First-principles data

Q: What does transition-state theory on rev-vdW-DF2//r2SCAN+rVV10 (no better than guessing on published processes) give for the initial uptake of tricarbonyl(trimethylenemethane)ruthenium with no inhibitor on Ru(0001), with a full layer of H in fcc hollows versus amorphous SiO2 with 4.1 OH per nm² (precursor at 10 Pa) (remark: this method missed its lab check on sticking probabilities; first steps on ideal surfaces, not a film's selectivity; one patch of a glass that a learned potential made; the limits are for a further step that takes 1 s or no time; the reference surface relaxed to a lower form; the slab has a lower form; this approach missed its lab check on selectivity)?
A: The lower limit of log10 of the uptake rate on H-covered Ru over that on SiO2 (250 °C) is -9.9, the lower limit of log10 of the uptake rate on H-covered Ru over that on SiO2 (350 °C) is -10.2, the upper limit of log10 of the uptake rate on H-covered Ru over that on SiO2 (250 °C) is -4.8 and the upper limit of log10 of the uptake rate on H-covered Ru over that on SiO2 (350 °C) is -1.9.